ZrPdAg [P63/mmc], neutral Pd-on-Zr antisite, 36-atom cell by r²SCAN (remark: doubtful: the cell's symmetry or starting geometry may have kept it from a lower structure) => average nearest-neighbor outward relaxation at the defect site -0.028 Å, largest displacement of a host atom 0.045 Å
Ga6PtSr [No. 123], Pt_{Ga}^{0} center (5-fold site), 32-site supercell by r²SCAN => average nearest-neighbor outward relaxation at the defect site -0.063 Å, largest displacement of a host atom 0.068 Å